{"formula": "Mg4ZnO5", "sg": "C2/m", "xc": "r2SCAN", "directional harmonic mean hole mass ⟨1/m_h*⟩⁻¹ [m₀]": 1.259}